Simulation summary

Within DFT (r2SCAN), slip by 1/6[11-2] on (111) in Al in Fm-3m (under 2% compressive biaxial strain in the plane) is found to have a magnitude of the slip displacement vector of 1.598 Å.
Within r2SCAN with HSE06 band edges, N on O's site in HfO2 in P42/nmc (remark: a charge may not be stable; the host's gap may be too narrow; this method missed its lab check) is found to have a (+3/+4) level relative to the valence band maximum of 1.79 eV, a (+3/+4) level's depth below the conduction band minimum of 4.58 eV, a (+2/+3) level relative to the valence band maximum of 1.93 eV, a (+2/+3) level's depth below the conduction band minimum of 4.44 eV, a (+1/+2) level relative to the valence band maximum of 2.01 eV and a (+1/+2) level's depth below the conduction band minimum of 4.36 eV.
thermal ALD of RhSi on Si-terminated MnP-type RhSi(011) (axes b < a < c) from [RhCl(CO)2]2, then SiH4, then H2 (doses: 10 Pa for 2 s then 100 Pa for 10 s then 100 Pa for 10 s, with 5 s purges) was studied in a mean-field microkinetic model on r2SCAN+rVV10//rev-vdW-DF2 (worse than guessing on published processes) (remark: this model missed its lab check; growth from the precursor alone may be false; the model has no sink for the precursor's carbon, so any that stays limits growth; some by-products' volatility is assumed; saturation is unsure, as dense layers rebuild the surface; self-limited growth, with solid SiO2 favoured), where its net Rh growth per cycle at 200 °C equals 2.8 atoms/nm² and its net Si growth per cycle at 200 °C equals 3.7 atoms/nm².
Within PBE0-D3(BJ)//ωB97X-D3(BJ), the gas-phase dissociative ionization e⁻ + ZnMeI → ZnMe⁺ + I + 2 e⁻ (remark: not checked against measurements) is found to have a reaction threshold energy from thermochemistry at 0 K of 10.77 eV.
Within r2SCAN with half a core hole, an O atom (neighbours Ga at 1.88 Å (which has 4 O), Zn at 1.95 Å (4 O), Ga at 1.98 Å (4 O), Zn at 2.26 Å (5 O)) in amorphous InGaZnO4 (pristine structure from quench run 5, 1 eV line broadening, absolute energy scale set by the measured peak of ZnO) (remark: such values missed their lab check; a learned potential made the glass) is found to have a X-ray absorption onset E_onset at the O K edge (0.25 Mb criterion) of 533.10 eV, a center of gravity of the O K-edge absorption from 528 to 548 eV of 538.91 eV and a X-ray energy at which the O K-edge absorption has its only peak of 537.4 eV.
Within CCSD(T)//PBE0-D3(BJ), the gas-phase reaction In(NMe2)2(OH) → In(NMe2)2 + OH (remark: not checked against measurements; the program warned about an electronic state) is found to have a BDE at 298 K of 359.5 kJ/mol.
Within r2SCAN+rVV10, a short-circuited TaN(111)/ZnO(0001)/TaN(111) capacitor with a wurtzite film and N-terminated electrodes (single-domain slab with 8 cation planes, rock-salt-structured TaN strained to match it, abrupt contacts, planes indexed in the direction of the polarization) (remark: not checked against measurements; an electrode reconstructed) is found to have an out-of-plane polar cation–anion displacement in cation layer 1 of 0.66 Å, an out-of-plane polar cation–anion displacement in cation layer 2 of 0.65 Å, an out-of-plane polar cation–anion displacement in cation layer 3 of 0.64 Å, an out-of-plane polar cation–anion displacement in cation layer 4 of 0.64 Å, an out-of-plane polar cation–anion displacement in cation layer 5 of 0.63 Å and an out-of-plane polar cation–anion displacement in cation layer 6 of 0.63 Å.
Within DFT (r2SCAN), an O atom (bonded to 1 In, 1 Ga and 2 Zn; 3.11 Å from the defect) at an O vacancy (charge 0; the missing O was bonded to 2 Ga and 1 Zn; nearest metals Ga at 1.3 Å, Ga at 1.3 Å, Zn at 3.0 Å, Zn at 3.0 Å and Zn at 3.5 Å) in amorphous 1:3:6 indium-gallium-zinc oxide (remark: not checked against measurements; a learned potential made the glass; includes a lasting rearrangement of the glass; with the core hole its sign may differ) is found to have an initial-state contribution to the O 1s binding energy shift from the average over O atoms in the defect-free film of 0.10 eV and an initial-state O 1s core-level binding energy shift relative to the same atom in the defect-free structure of -0.19 eV.
An O atom (neighbours Ga at 1.81 Å (which has 3 O), Ga at 1.90 Å (4 O), Zn at 2.09 Å (4 O); 2.7 Å from the defect) at an O vacancy (charge +2; the missing O was bonded to 2 Ga and 1 Zn; nearest metals Ga at 2.3 Å, Zn at 2.7 Å, Ga at 3.2 Å, Ga at 3.4 Å and Zn at 3.5 Å) in amorphous 1:3:2 indium-gallium-zinc oxide was studied in r2SCAN with a full core hole (remark: such values missed their lab check; a learned potential made the glass), where its O K-edge XAS onset shift vs. the same atom in the defect-free structure equals -1.27 eV and its change in oxygen K-edge X-ray absorption centroid energy from that of the same atom without the defect equals -0.18 eV.
the reaction RhCp(CO)* → Rh(Cp)* + CO* on Al/Rh-terminated RhAl(110) was studied in harmonic transition-state theory on rev-vdW-DF2 (remark: this method missed its lab check on barriers), where its log10(k_1/s⁻¹), forward step, T = 200 °C equals 7.8, its log10(k_1/s⁻¹), forward step, T = 300 °C equals 8.7, its log10(k_1/s⁻¹), forward step, T = 400 °C equals 9.3 and its common logarithm of the rate constant of the back reaction in s⁻¹ per site, at 300 °C and unit coverages equals 7.6.
Within transition-state theory on rev-vdW-DF2//r2SCAN+rVV10, the reaction O-H* + Ru(dmpd)2 → O-Ru(dmpd)* + Hdmpd (Ru(dmpd)2 = bis(2,4-dimethylpentadienyl)ruthenium) on amorphous SiO2 with a methylated surface, used as a model of SiOCH, having 2.8 Si-CH3 and 1.4 OH per square nanometer (in-plane cell area 1.45 nm², pressure of the gas 10 Pa) (remark: this method missed its lab check on sticking probabilities; one patch of a glass that a learned potential made; the saddle may be that of another motion; the slab may have a lower form) is found to have an Arrhenius activation energy E_a with the adsorbed state as initial state, T = 250 °C of 1.24 eV, a log10(k/s⁻¹) from the adsorbed state at 250 °C of 1.6, a log10 of the reverse rate constant in s⁻¹ at 250 °C of 4.4 and a decadic logarithm of the reaction probability per incident molecule at 250 °C of -10.2.
Within r2SCAN-D4//ωB97X-D3(BJ), dissociative electron ionisation of an isolated C2HF3 molecule into CF2⁺, neutral CHF and 2 outgoing electrons (parent molecule: trifluoroethylene) is found to have a reaction threshold energy from thermochemistry at 0 K of 15.85 eV.
Within PBEsol on r2SCAN geometries, Zr on W's site at the coherent twin boundary on (112) in W in Im-3m (remark: not checked against measurements) is found to have a segregation energy at the site closest to the fault plane (negative = bound) of -0.048 eV.
Within LAK on r2SCAN geometries, an O atom (bonded to 3 In and 1 Zn; 3.59 Å from the defect) at an O vacancy holding one H (charge +1; as H on metal; the missing O was bonded to 3 In and 1 Zn; nearest metals Zn at 2.2 Å, In at 2.2 Å, In at 2.3 Å, In at 2.3 Å and Zn at 3.4 Å) in amorphous In-Zn mixed oxide with a molar In-to-Zn ratio of 2:1 (remark: such values missed their lab check; a learned potential made the glass) is found to have an electric quadrupole coupling constant C_Q of the O-17 nucleus of 3.18 MHz.
Within r2SCAN + Landauer transport, the Al-terminated θ-CuAl2(110) / 11.5 Cl atoms per nm² / Al2-terminated θ-CuAl2(110) junction (listed from the bottom up, close-packed rows parallel) (remark: this method missed its lab check on sharp joins of pure metals; an idealized interface; may not be converged; tunneling, so only an order of magnitude; a lower structure may exist) is found to have an area-specific resistance of 2260 fΩ m², an average electron reflection coefficient of 100 % and a G/A (Landauer) of 0.0004425 ×10¹⁵ S/m².
Within PBEsol ΔSCF on r2SCAN geometries, an oxygen–arsenic defect pair (O_i–As_Si) in 4H-SiC in P63mc (4H polytype, charge -1, on the Si site with 4 C at 1.88 to 1.89 Å, atom: C with 3 Si at 1.84 to 1.97 Å, 1 As at 1.94 Å and 1 O at 2.35 Å, 1.9 Å from the defect) (remark: such values missed their lab check) is found to have a C 1s core-level shift relative to the same site in the perfect crystal of 0.01 eV and a C 1s BE shift referenced to the mean over C sites in the pristine host of -0.01 eV.
Within r2SCAN ΔSCF on r2SCAN+rVV10 geometries, a surface Al atom (bonded to 3 O and F, and to F of the adsorbate; 3.2 Å below the adsorbate-free surface's top heavy atom) beside reacted XeF2 (split into Xe (with no bond to the surface) and 2 × F (on Al)) on amorphous Al2O3 with a surface fluorine density of 7.2 nm⁻² (θ = 0.90 nm⁻²) (remark: its lab check passed, but had no case like this; one small patch, and a learned potential made the glass; the surface is metastable, as it has a lower form; other products may be lower) is found to have an Al 2p3/2 binding energy shift relative to the substrate peak of 1.03 eV, an initial-state contribution to the Al 2p3/2 core-level shift relative to the substrate peak of 0.73 eV and a screening component of the substrate-referenced aluminum 2p3/2 binding-energy shift of 0.30 eV.
Within RPBE on rescaled r2SCAN geometries, a free-standing 1.95 nm thick (100) film of IrAl in Pm-3m (13 atomic layers, both faces Al-terminated) (remark: not checked against measurements; the relaxation wasn't fully converged) is found to have an energy per atom relative to the bulk crystal at 0 K (excess atoms referenced to Al metal) of 0.132 eV per atom and a surface energy per nominal area at 0 K (excess atoms referenced to Al metal) of 1.49 J m-2.
Within PBE0-D3(BJ), gaseous SiCpMe3 is found to have a dipole moment of the molecule, μ of 1.10 D, a HOMO level of -6.21 eV, a calculated HOMO-LUMO separation of 5.86 eV, a zero-point correction of 509.9 kJ/mol, a standard entropy S° at 298 K of 437 J/(mol K) and a harmonic wavenumber of the most intense infrared absorption of 856 cm^-1.
The reaction Si-F + HF → Si-F + HF of one molecule with one Si-F bond in fluorine-doped silicate glass (SiOF) with 7 at% F (Si36F8O68 supercell) (single 1.58 Å bond chosen as typical, d(Si–F) = 1.58 Å and d(Si–O) = 1.60, 1.61, 1.61 Å at the attacked Si, leaving F coordinated to 1 Si) was studied in rev-vdW-DF2 on r2SCAN+rVV10 geometries (remark: the same calculation in r2SCAN+rVV10 missed its lab check on reaction energies; the glass is a bond-switching model; an exchange, so it measures only a rearrangement of the glass), where its energy of reaction (referenced to the free gas and pristine glass, with the byproduct desorbed to the gas phase, negative when favorable) equals 0.00 eV.
wet-chemical Ge-Si bond oxidation in SiGe (GeH2(SiH3)-SiH3 cluster) by aqueous H2O2 containing HCl (1 mol dm⁻³ preassociated etchant, 3 further water molecules treated explicitly, oxidation in one elementary step) was studied in r2SCAN-D4/SMD//B3LYP-D4 (remark: this method missed its lab check; ωB97M-V's barriers for Ge and SiGe are far above those from measured etch rates), where its effective activation Gibbs energy at 25 °C (maximum rise above the lowest preceding minimum, reactants included) equals 88.6 kJ/mol and its log₁₀(k_TST/s⁻¹) per bond (25 °C, [preassociated etchant] = 1 M) equals -2.7.
Within PBE0-D3(BJ) on r2SCAN+rVV10 geometries, the reaction Si-O + HF → Si-F + H-O of one molecule with one Si-O bond in amorphous SiO_x (x = 1.75) in a supercell of composition Si40O70 (at a typical bond of length 1.63 Å, where the Si under attack has 3 O and 1 Si neighbors and the departing O has 2 Si, at 147° to the bond) (remark: barely checked against measurements; the glass is a bond-switching model; probably about 0.2 eV too low, to judge by coupled cluster on molecules; the attacked bond doesn't fully break) is found to have a transition-state energy relative to the gas-phase molecule and pristine glass of 1.33 eV and an activation energy E_a from the lowest-energy pre-reaction state at the bond of 1.58 eV.
the aqueous conversion of [TaO(H3SiO4)(OH)3(H2O)]⁻ (distorted octahedral, singlet, ligand bound by 1 O, protonated at O ×3) to [TaO(H3SiO4)(OH)3]⁻ (square pyramidal, singlet, ligand bound by 1 O, protonated at O ×3) (balanced by liquid water; ligand, in any protonation state: silicate) was studied in LC-ωPBE-D3(BJ)/SMD//B3LYP-D4 with no outer waters (remark: not checked against measurements), where its Gibbs energy change under standard-state conditions at 25 °C equals 0.5 kJ/mol.
interstitial O in a heterostructure of monoclinic HfO2(010) between Pt(111) electrodes (interface 1, 2.9 Å on the electrode side, density per area 9.4×10¹³ cm⁻²) was studied in LAK (remark: one site in one model; run without spin; only its sign was checked against measurements), where its change in the barrier to electrons at the gate electrode (positive when the effective work function goes up) equals 0.03 eV.